Calculated properties

Crystal  Case  Theory  Remark  Energy with respect to 0.75 rock-salt MgO + 0.25 wurtzite BeO [meV per formula unit]
rocksalt MgO/BeO (110) superlattice  3/1 cation-layer stacking, stress-free  HSE06 on r²SCAN+rVV10 geometries  not checked against measurements  250.1